Simulation summary

PET-OMat-S (machine-learned potential) gives Cd3ZnTe3S [Pmm2] (-1% uniaxial strain along [001]) a cell volume per atom of 31.6 A^3/atom.